{"compound": "Pt2NiGe2", "space_group": "Amm2", "system": "external pressure of 2.5 GPa", "method": "PBEsol", "density of states within about 0.2 eV of the Fermi energy [states/eV per atom]": 0.414}